With r2SCAN, we obtain for Eu3Dy2Si3 (P4/mmm) a crystallographic density D_x of 6.13 g/cc, an E_compound − E_competing phases of 243 meV per atom and an electronic DOS g(E_F) of 1.48 per eV per atom. Calculations on the (11-2) surface of CrS (C2/c) with r2SCAN yield a surface energy per unit area of 0.63 J/m^2. With r2SCAN+rVV10, we obtain for HgSnGeAs2 (Imma) a crystallographic density D_x of 6.60 g/cc, an E_compound − E_competing phases of 112 meV per atom, a cohesive energy per atom of 2.83 eV/atom and an electronic DOS g(E_F) of 0.16 per eV per atom. With r2SCAN+U, we obtain for Mg3NiO4 (Pm-3m, #221) a volume per atom of 9.3 Å³ per atom. With r2SCAN+D4, we obtain for BiSb (R-3m, #166) a modulus of rigidity of 13 GPa and an elastic modulus of 33 GPa. With HSE06, we obtain for BaP (P-62m, #189) a calculated minimum direct band gap of 1.30 eV. With r2SCAN, we obtain for O2ScSr (Fd-3m, #227) a volume per atom of 13.5 Å³ per atom. Calculations on cubic BP (331) with r2SCAN (remark: may be polar) yield a surface energy per unit area of 2.42 J/m^2. With r2SCAN+U, we obtain for LiMo2O4 (Imma, #74) (remark: not an altermagnet, but too close in energy to one to be ranked) a current spin polarization along the optimal direction of 0.00 %, a max. AM spin splitting of 0.00 eV and an avg. altermagnetic splitting ΔE_avg of 0.000 eV. Calculations on SeSiTe (P21/m, #11) with rev-vdW-DF2 yield a crystallographic density D_x of 5.17 g/cc, an E_compound − E_competing phases of 97 meV per atom and an electronic DOS g(E_F) of 0.27 per eV per atom. With r2SCAN, we obtain for CoK3O17Si2Ta4 (C2/m, #12) a bulk modulus B_0 of 222 GPa. Calculations on CdCs2I6Sr (P21/c, #14) with r2SCAN+rVV10 yield a crystallographic density D_x of 4.56 g/cc, an E_compound − E_competing phases of 29 meV per atom and a cohesive energy per atom of 2.86 eV/atom. Calculations on BClK4N2 (Fdd2, #43) with r2SCAN yield a volume per atom of 26.6 Å³ per atom. Calculations on AlCMn2 (R-3m, #166) with r2SCAN yield a bulk modulus B_0 of 166 GPa. With r2SCAN, we obtain for Ca2Zr4MnZnAs7 (R3m) a bulk modulus B_0 of 86 GPa. Calculations on SZr3 (100) (Cm, #8) with r2SCAN yield a surface energy per unit area of 1.46 J/m^2.